{"formula": "orthorhombic Ga3 Pd5", "sg": "Pbam", "case": "r2SCAN structure, axes c < a < b", "xc": "LAK + Boltzmann transport with a constant mean free path", "remark": "the same calculation in r2SCAN missed its lab check; a component's sign depends on the scattering that is assumed", "weak-field ordinary Hall coefficient at 295 K with the magnetic field along the a axis [×10⁻¹⁰ m³/C]": -1.94, "295 K ordinary Hall coeff. (low field, B along b, − for electrons, + for holes) [×10⁻¹⁰ m³/C]": -4.78, "ordinary Hall resistivity per unit field ρ_H/B at 295 K for weak B along c (negative for electron-like conduction) [×10⁻¹⁰ m³/C]": -3.44, "295 K ordinary Hall coeff. (low field, avg. over directions, − for electrons, + for holes) [×10⁻¹⁰ m³/C]": -3.38}
{"formula": "the reaction CF3C(O)CC(CF3)O* → CC(CF3)O* + CF3CO* on Rh(111)", "xc": "RPBE//rev-vdW-DF2", "reaction barrier measured from the adsorbed reactant [eV]": 0.85}
{"formula": "WO2I* → WOI* + O* on the Si-terminated tetragonal WSi2(112) surface", "xc": "r2SCAN+rVV10//rev-vdW-DF2", "remark": "this method puts whole depositions too far uphill; the surface itself rearranges", "reaction energy with each species adsorbed separately [eV]": 0.00}
{"formula": "4H-carborundum", "case": "F dopant on a C site (FC), 4H polytype, charge 0, Cs symmetry", "xc": "PBEsol at r2SCAN's lattice", "F-Si bond distance at the defect site [Å]": 1.714}
{"formula": "monoclinic HfO2", "sg": "P21/c", "case": "C on O's site, on the O site with 3 Hf neighbours at a mean 2.08 Å, net spin 1 μB at charge +3 and 0 μB at charge +2", "xc": "HSE06", "remark": "it has rearranged away from the named sites; one charge is never the lowest (negative U); the spin is unsure; the host also self-traps holes; such energies were too low in their lab check", "vertical PL energy, valence band hole captured by the defect at q = +2 [eV]": 1.80, "vertical optical ionization energy, hole to the valence band, initial charge state +3 [eV]": 4.11}
{"formula": "single cobalt adatom supported on monolayer HfS2 in the 1T phase", "xc": "PBEsol", "remark": "the same calculation in r2SCAN+rVV10 missed its lab check on metal adatoms", "E_ad, free-atom reference (negative for exothermic adsorption) [eV]": -4.853}
{"formula": "reaction CN* → C* + N* on Si-terminated PtSi(011) (axes b < a < c)", "xc": "rev-vdW-DF2", "remark": "not checked against measurements; the surface itself rearranges", "reaction energy with each species adsorbed separately [eV]": 2.64}
{"formula": "fourth transition state in the aqueous cleavage of the Si-N bond of Si(NHSiH3)(OSiH3)(OH)-NHSiH3 (a cluster model of silicon oxynitride) by acid hydrolysis with H3O⁺", "case": "3 further explicit waters, etchant at 1 mol/L, associative path; at this point: Si-N breaks", "xc": "B3LYP-D4/C-PCM", "internuclear distance of the scissile Si–N bond to the leaving group [Å]": 2.622, "magnitude of the imaginary vibrational frequency [cm-1]": 92}